r2SCAN run on amorphous In-Ga-O with In:Ga = 1:2, 13 O atoms (those within 4 Å of the defect) at interstitial H (charge -1; as H on metal; nearest metals Ga at 1.5 Å, Ga at 2.8 Å, Ga at 3.0 Å, Ga at 3.3 Å and In at 3.4 Å) (remark: not checked against measurements; a learned potential made the glass; usually not the lowest form at this charge; without the cell's charged background, about 0.2 eV higher per unit of positive charge) finished: average initial-state O 1s core-level binding energy shift relative to the same atoms in the defect-free structure = -0.07 eV
r2SCAN run on amorphous In-Ga-Zn oxide (In:Ga:Zn = 2:1:2), 12 O atoms (those within 4 Å of the defect) at an O vacancy (charge 0; the missing O was bonded to 3 In and 1 Zn; nearest metals In at 1.7 Å, Zn at 1.8 Å, In at 2.1 Å, In at 2.6 Å and Zn at 3.5 Å) (remark: not checked against measurements; a learned potential made the glass) finished: average initial-state O 1s core-level binding energy shift relative to the same atoms in the defect-free structure = 0.17 eV
r2SCAN run on amorphous In-Ga oxide (In:Ga = 1:5), 14 O atoms (those within 4 Å of the defect) at an O vacancy holding one H (charge -1; as H on metal; the missing O was bonded to 1 In and 2 Ga; nearest metals Ga at 1.4 Å, Ga at 1.6 Å, In at 2.4 Å, Ga at 2.9 Å and Ga at 3.4 Å) (remark: not checked against measurements; a learned potential made the glass; metals trap two of the electrons, and in HSE06 such forms are almost never as stable as charge +1; without the cell's charged background, about 0.2 eV higher per unit of positive charge) finished: average initial-state O 1s core-level binding energy shift relative to the same atoms in the defect-free structure = -0.12 eV
r2SCAN run on amorphous In-Zn oxide (In:Zn = 1:2), 10 O atoms (those within 4 Å of the defect) at an O vacancy (charge 0; the missing O was bonded to 1 In and 3 Zn; nearest metals Zn at 1.7 Å, In at 2.4 Å, Zn at 2.4 Å, Zn at 2.7 Å and Zn at 3.0 Å) (remark: not checked against measurements; a learned potential made the glass) finished: average initial-state O 1s core-level binding energy shift relative to the same atoms in the defect-free structure = 0.06 eV
r2SCAN run on amorphous Ga-Zn-O with Ga:Zn = 5:1, 13 non-hydroxyl O atoms (those within 4 Å of the defect) at interstitial H (charge +1; as a hydroxyl; nearest metals Ga at 2.5 Å, Ga at 2.5 Å, Ga at 2.8 Å, Zn at 3.1 Å and Zn at 3.3 Å) (remark: not checked against measurements; a learned potential made the glass; without the cell's charged background, about 0.2 eV higher per unit of positive charge) finished: average initial-state O 1s core-level binding energy shift relative to the same atoms in the defect-free structure = 0.16 eV
r2SCAN run on non-crystalline In–Ga–Zn oxide with [In]:[Ga]:[Zn] = 3:1:1, 11 O atoms (those within 4 Å of the defect) at an O vacancy (charge +2; the missing O was bonded to 2 In and 1 Ga; nearest metals Ga at 1.7 Å, In at 2.1 Å, In at 2.3 Å, In at 3.2 Å and Ga at 3.3 Å) (remark: not checked against measurements; a learned potential made the glass; without the cell's charged background, about 0.2 eV higher per unit of positive charge) finished: average initial-state O 1s core-level binding energy shift relative to the same atoms in the defect-free structure = 0.24 eV
r2SCAN run on amorphous In-Ga-Zn oxide (In:Ga:Zn = 2:1:3), 10 non-hydroxyl O atoms (those within 4 Å of the defect) at interstitial H (charge -1; as a hydroxyl; nearest metals In at 2.3 Å, In at 2.5 Å, Zn at 2.5 Å, Zn at 2.6 Å and Zn at 2.7 Å) (remark: not checked against measurements; a learned potential made the glass; metals trap two of the electrons, and in HSE06 such forms are almost never as stable as charge +1; without the cell's charged background, about 0.2 eV higher per unit of positive charge) finished: average initial-state O 1s core-level binding energy shift relative to the same atoms in the defect-free structure = -0.22 eV
r2SCAN run on amorphous Ga2O3, 12 O atoms (those within 4 Å of the defect) at interstitial H (charge -1; as H on metal; nearest metals Ga at 1.6 Å, Ga at 1.8 Å, Ga at 2.8 Å, Ga at 2.9 Å and Ga at 3.0 Å) (remark: not checked against measurements; a learned potential made the glass; usually not the lowest form at this charge; without the cell's charged background, about 0.2 eV higher per unit of positive charge) finished: average initial-state O 1s core-level binding energy shift relative to the same atoms in the defect-free structure = -0.20 eV